DFT results

| Compound | Space group | Method | Result | experiment |
|---|---|---|---|---|
| (2 1 1)-oriented Cu3Au-type VPt3 surface | - | DFT-r2SCAN | WF 4.92 eV | - |
| Tc2Al | I4/mmm | DFT-r2SCAN | D_calc 8.87 g/cm^3; energy relative to competing phases -112 meV per atom; cohesive energy per atom 5.83 eV atom⁻¹; DOS at the Fermi level 0.57 per eV per atom | density = 8.895 g/cm³ (X-ray) |
| LaFe2Si2 | I4/mmm | DFT-PBEsol | V/N 15.7 Å^3/atom | - |
| Sr2GaSnN3 | P21/c | DFT-r2SCAN | D_calc 5.86 g/cm^3; cohesive energy per atom 4.08 eV atom⁻¹ | - |
| NaCa6Mn7Te14 | P-3 | r2SCAN+DMFT at 600 K with a fixed double counting, paramagnetic | DMFT gap in the paramagnetic phase 0.0 eV; max. local √⟨m_z²⟩ (DMFT) 4.55 μ_B; largest PM-state long-lived site magnetic moment along one axis calculated with DMFT 4.50 μ_B | - |
| Ta4Si | P21/m | DFT-r2SCAN | magnetization M 0.00 μB per atom | - |
| Nb2Mo2Mn8InAlSn2 | P4/mmm | r2SCAN+rVV10 | theoretical E_g 0.00 eV | - |
| Sc2SnSe5 | P-1 | r2SCAN+rVV10 | theoretical E_g 0.81 eV | - |
| BeAl2Ge2As4 | C2 | r2SCAN+rVV10 | magnetization M 0.00 μB per atom | - |
| RaRhCuH6 | P212121 | DFT-r2SCAN | enthalpy of formation -0.35 eV atom⁻¹ | - |
| Fe3CoAl4 | P1 | r2SCAN+DMFT at 600 K with a fixed double counting | magnetic-ion character at the poorer band edge in DMFT, set to 0 if gapless or if a wide band determines the gap 0.00 % | - |
| Mg4MnBi2Te2 | P3m1 | r2SCAN+rVV10 | V/N 29.5 Å^3/atom | - |